Compound, Symmetry, Case, Theory, Result
monoclinic VMn2Se6, C2/m, -, r2SCAN+rVV10, "work function W of the 2D sheet 5.56 eV; net magnetic moment of the monolayer 7.19 μB per formula unit; single-layer thickness (outermost atoms, center to center) 2.95 angstrom; d_interlayer (bulk) 6.05 angstrom; d_min (interlayer, atom to atom) 3.69 angstrom"
Ca3WO6, R-3, interstitial H, HSE, (0/+1) defect level above the top of the valence band 4.11 eV; (0/+1) defect level below the bottom of the conduction band 0.77 eV; (-1/0) defect level above the top of the valence band 4.39 eV; (-1/0) defect level below the bottom of the conduction band 0.48 eV